Q: What does BEEF-vdW on rev-vdW-DF2 geometries give for an ordered monolayer of the phosphonic acid C12H24F3O3P (R-PO(OH)2 → RPO3H* + ½ H2, R = 12,12,12-trifluorododecyl) on bare (111)-oriented copper surface (coverage 3.64 molecules nm⁻², 1 per surface cell) (remark: this kind of calculation missed its lab check; such changes were mostly too negative)?
A: The overlayer-induced change in work function ΔW is 0.45 eV.